Within DD-PBE0 on HSE06 geometries, a Zr-for-Hf substitution next to a Ta-for-Hf substitution in monoclinic hafnia (No. 14) (charge 0, spin 1/2, about C1 symmetry, nucleus: Hf with 7 O at 2.05 to 2.25 Å, 4.04 Å from the atom with the most spin) is found to have a Voronoi spin population of the atom of 0.006 electrons. Within r2SCAN on HSE06 geometries, a Co interstitial in Si (silicon) (charge 0, spin 1/2, about D3d symmetry, nucleus: Co with 6 Si at 2.33 Å, part of the defect and with the most spin) (remark: transition-metal guests' couplings missed their lab check; not HSE06's ground state; the orbital term is left out, and may be large; in a test radical the isotropic part was over 25% off the all-electron value) is found to have an isotropic hyperfine coupling constant of ⁵⁹Co of 206 MHz and an axial hyperfine interaction constant b for Co-59 (A∥ = a + 2b) of 124 MHz. Within r2SCAN+rVV10//rev-vdW-DF2, the reaction Mo(C6H6)2* → Mo(cyclo[CCHCHCHCHCH])(C6H6)* + H* on NH-precovered Mo(321), NH density 10.8 nm⁻² (1.67 nm² cell) (remark: the same calculation in rev-vdW-DF2 missed its lab check on clean surfaces' barriers) is found to have an ETS − E(gas-phase reactant) of -0.07 eV. gaseous Hf(OtBu)2 (name: bis(tert-butoxo)hafnium) was studied in binary-encounter-Bethe (BEB) theory on G0W0 levels//ωB97X-D3(BJ) (remark: not checked against measurements), where its maximum total electron-impact ionization cross section equals 32.6 Å² and its electron energy at the ionization cross section maximum equals 72 eV. Within PBEsol, KNbO3 with the perovskite structure ((111) film at +2% biaxial strain, space group Cm, pseudocubic axes a ≤ b ≤ c, single domain at 0 K and fixed strain) (remark: the same calculation in r2SCAN+rVV10 missed its lab check; the cell is polar, so this may be a frozen ferroelectric's response; r2SCAN+rVV10 missed a lab check of how strain shifts anatase's soft mode) is found to have a through-thickness polarization induced by a 1 MV/cm field (polarity with the stronger response) of 2.71 μC/cm2 and a capacitive energy density at 1 MV/cm (E ⊥ film plane, softer bias direction) of 1.35 J/cm³. An O atom (neighbours In at 2.06 Å (which has 6 O), In at 2.08 Å (5 O), Zn at 2.09 Å (5 O), Zn at 2.20 Å (5 O)) in amorphous InGaZnO_x (In/Ga/Zn molar ratio 2/1/2) (defect-free, quenched sample 5, 1 eV broadening, energy scale calibrated to ZnO's measured peak) was studied in r2SCAN with half a core hole (remark: not checked against measurements; a learned potential made the glass), where its peak absorption cross section at the oxygen K edge (1st peak out of 4) equals 0.95 Mb, its X-ray absorption cross-section σ at the 2nd of 4 O K-edge peaks equals 0.82 Mb, its σ_peak (O K-edge XAS, peak 3 of 4) equals 0.85 Mb and its absolute height of the 4th of 4 oxygen K-edge XAS peaks equals 0.38 Mb. the gas-phase silylation of the 1,5-cyclooctadiene complex Ru(CH2CHCH2)2(cod) with Si2H6 to Ru(CH2CHCH2)(SiH3)(cod) + SiH3CH2CHCH2 (cod: 1,5-cyclooctadiene) was studied in r2SCAN-D4//ωB97X-D3(BJ) (remark: not checked against measurements; part of the path wasn't followed, so the barrier may be higher; a far lower saddle may exist), where its enthalpy of the singlet transition state relative to the separated reactants at 298 K equals 122.4 kJ/mol. diffusion of the pair of substitutional Sn and a vacancy on Cu sites along the (112)[1-10] symmetric tilt grain boundary in θ-CuAl2 was studied in RPBE (remark: not checked against measurements; the defect's lowest form includes an antisite, and might come apart), where its segregation energy relative to the same defect in bulk CuAl2 (negative = favourable) equals -0.60 eV. Within CCSD(T)//ωB97X-D3(BJ), gaseous Ni(CO)2(CNMe) (name: dicarbonyl(methyl isocyanide)nickel) (remark: not checked against measurements) is found to have an EA (vertical) of 0.13 eV, an electron affinity (adiabatic) of 0.57 eV and a vertical detachment energy of the anion of 1.04 eV. Within PBEsol on HSE06 geometries, Be on B's site next to a vacancy of N in h-BN (P63/mmc) (at the measured lattice, charge -1, spin 1/2, about C2v symmetry, nucleus: N with 3 B at 1.44 to 1.45 Å, 4.09 Å from the atom with the most spin, mean of 2 alike) is found to have an isotropic part of the nitrogen-14 hyperfine tensor of 1.38 MHz, an axial part b of the ¹⁴N hyperfine interaction (A∥ = a_iso + 2b) of 0.41 MHz, a ¹⁴N nuclear quadrupole coupling constant of 0.11 MHz and a Voronoi spin population of the atom of 0.008 electrons. An O atom (neighbours Ga at 1.83 Å (which has 4 O), Ga at 1.87 Å (4 O), Zn at 2.00 Å (4 O)) in amorphous GaZnO_x (Ga/Zn = 2/1) (defect-free, quenched sample 5) was studied in r²SCAN (remark: not checked against measurements; a learned potential made the glass), where its initial-state oxygen 1s core-electron binding energy minus its mean value in the film without defects equals 0.16 eV. The band of the bend of OH bonded to Hf and Si (mixed with the Si-O stretch of OH bonded to Si; bend of OH bonded to Si; the higher in wavenumber of 2 such; 2 modes per cell) at the reacting site before the step Hf-O-H* + SiCl4 → Hf-O-SiCl3* + HCl (earlier: HfCl4 binds at O-H and loses Cl as HCl, then H2O replaces the grafted group's Cl with OH, releasing HCl (three times)) on low-cristobalite SiO2(101) (single-silanol coverage: 4.9 nm⁻²) (1.6 nm² cell) was studied in r2SCAN+rVV10 (remark: such values missed their lab check in r2SCAN+rVV10), where its mean harmonic wavenumber weighted by IR intensity equals 1004 cm-1. Within PBEsol, Re on W's site next to interstitial H in 2H-WSe2 (P63/mmc) (2H polytype, at the measured lattice, charge +1, C2v symmetry, local vibrational mode: the 2nd highest of 3) is found to have a harmonic vibrational frequency (72-site supercell, single k-point) of 1001 cm-1. the O–O-preserving pathway for Hf–N cleavage by H2O2(aq) in a HfF3-NH2 cluster representing the oxidized surface of hafnium nitride (3 further explicit waters, etchant at 1 mol/L, a path on which the metal first binds the new group) was studied in PBE0-D3(BJ)/SMD//B3LYP-D4 (remark: this method missed its lab check; includes the metal's uptake of water; the metal may hold too few waters), where its Gibbs free energy of the reactant complex relative to the separated reactants at 25 °C equals -136.5 kJ/mol, its G_rel of the 1st TS (forming Hf–O bond, 25 °C, zero at separated reactants) equals -109.9 kJ/mol, its Gibbs free energy at 25 °C of intermediate Int1 (after the metal binds a new ligand other than water, before bond cleavage) referenced to the infinitely separated reactants equals -125.1 kJ/mol, its ΔG‡ of TS2 (3 H transfers) measured from the separated reactants at 25 °C equals -115.8 kJ/mol, its ΔG of the second intermediate vs. separated reactants (bond intact, new ligand other than H2O on the metal, 25 °C) equals -148.5 kJ/mol and its relative Gibbs energy of TS3 (Hf-N scission and H transfer, 25 °C, separated reactants = 0) equals -96.9 kJ/mol. Within PBEsol on HSE06 geometries, a H interstitial next to an Y-for-Zr substitution in monoclinic zirconium dioxide (charge -1, spin 1/2, about C1 symmetry, nucleus: Zr with 7 O at 2.14 to 2.26 Å and 1 H at 2.35 Å, with the most spin) (remark: hardly checked against measurements for such a metal; this charge is never the stable one; the orbital term is left out, and may be large; the isotropic part lacks core polarization) is found to have a b(⁹¹Zr) (axial hf coupling, A∥ = a + 2b) of -8.95 MHz. Within r²SCAN, GaP (gallium phosphide) (No. 216) (in shear on (111) along [-1-12], other stresses relaxed) is found to have a ρv² of the slowest elastic wave under 28% shear strain of 5.8 GPa. A C atom (bonded to 3 C) of intact adsorbed Pt(MeCp)Me3 on pristine (0001) facet of β-phase Si3N4 (coverage 0.67 per nm²) was studied in r2SCAN ΔSCF on r2SCAN+rVV10 geometries (remark: not checked against measurements; the surface is metastable, as it has a lower form; partly dissociated, with a bond stretched by over 18%; at best metastable, as a reacted form is lower), where its core-level C 1s binding-energy shift (relative to C bonded to 3 C and Pt in gaseous Pt(MeCp)Me3) equals 0.08 eV, its initial-state part of the C 1s shift (relative to C bonded to 3 C and Pt in gaseous Pt(MeCp)Me3) equals 1.01 eV and its final-state (screening) part of the C 1s shift (relative to C bonded to 3 C and Pt in gaseous Pt(MeCp)Me3) equals -0.93 eV. Within RPBE, the W monomer on Ta(110) with a quarter of the first-layer atoms replaced by Mn (remark: the same calculation in r2SCAN+rVV10 missed its lab check on metal adatoms; the clean slab's structure differs between functionals; the added element's arrangement is assumed) is found to have an adatom adsorption energy E_ads (gas-phase atom as zero, negative if bound) of -6.288 eV. Within RPBE//r2SCAN+rVV10, the etch step (*Ge)(*Si)(*SiF)GeF + HF(g) → (*Si)(*SiF)GeF2 + *GeH (HF breaking the Ge-Ge back bond) on F-terminated Si0.5Ge0.5(100)-(2×1) with one F per dimer atom (at the Ge that starts bonded to F at 1.75, Si at 2.40, Si at 2.47 and Ge at 2.43 Å, whose 2.43 Å bond breaks, 1.22 nm² cell) (remark: not checked against measurements; one random arrangement of the alloy) is found to have a ΔE_ads prior to reaction (< 0 when bound) of -0.13 eV and an E_rxn (product minus isolated reactants) of 0.70 eV. the Mn-doped Σ3 (111)[1-10] coherent twin grain boundary of fcc Ir (substituting for Ir, 5.21 solute atoms per nm²) was studied in r²SCAN, where its minimum Mn-Ir internuclear distance equals 2.70 Å, its Bader charge qB of the Mn impurity equals 0.98 e, its normal expansion relative to the clean grain boundary equals -0.03 Å and its magnetic moment at the Mn solute site equals 3.36 μB. Br migration by the interstitial mechanism in TaC (Fm-3m) (at rest Br takes a site of C and pushes that atom out) was studied in PBEsol + harmonic transition-state theory on rescaled r2SCAN geometries and vibrations (remark: not checked against measurements; the small cell strains the interstitial, raising its energy; the small cell strains the saddle, raising its energy; a lower path may have been missed; most of the impurity would be trapped at vacancies, so a measured diffusivity would be lower), where its log₁₀ D (D in m²/s) at 100 °C equals -66.5, its log₁₀ D (D in m²/s) at 400 °C equals -40.2, its log₁₀ D (D in m²/s) at 800 °C equals -28.0, its Arrhenius activation energy Ea of diffusion at 400 °C equals 4.37 eV and its log10 of the diffusion pre-exponential factor D0 (m²/s) at 400 °C equals -7.5. a cluster of 6 Bi atoms on the bare InP(110) surface (unreacted with the surface) was studied in PBEsol (remark: the same calculation in r2SCAN+rVV10 missed its lab check; the flat form isn't level), where its energy change on going from the flat-lying to the heaped or upright form equals -0.32 eV. Within HSE06, the O vacancy next to a Mg-for-Ti substitution in rutile (titanium dioxide) (charge +1, spin 1/2, about C1 symmetry, nucleus: Ti with 6 O at 1.87 to 2.10 Å, 4.54 Å from the atom with the most spin, mean of 2 alike) (remark: this charge is never the stable one) is found to have a smallest-magnitude principal value of the ⁴⁷Ti hyperfine tensor of 0.04 MHz, an intermediate-magnitude principal value of the ⁴⁷Ti hyperfine tensor of 0.06 MHz, a largest-magnitude principal value of the ⁴⁷Ti hyperfine tensor of -0.66 MHz and a core-polarization (CP) term of the ⁴⁷Ti contact hyperfine interaction of -0.02 MHz. Within LAK with a full core hole on r2SCAN geometries, an O atom (of a hydroxyl; neighbours Zn at 2.06 Å (which has 4 O), In at 2.08 Å (5 O), Zn at 2.14 Å (5 O); H at 1.037 Å; 1.04 Å from the defect) at interstitial H (charge +1; as a hydroxyl; nearest metals In at 2.4 Å, Zn at 2.4 Å, Zn at 2.5 Å, Zn at 2.6 Å and Zn at 2.7 Å) in amorphous InGaZnO_x (In/Ga/Zn molar ratio 2/1/3) (1 eV broadening, energy scale calibrated to ZnO's measured peak) (remark: not checked against measurements; a learned potential made the glass) is found to have a peak absorption cross section at the oxygen K edge (1st peak out of 2) of 1.14 Mb and a X-ray absorption cross-section σ at the 2nd of 2 O K-edge peaks of 1.25 Mb.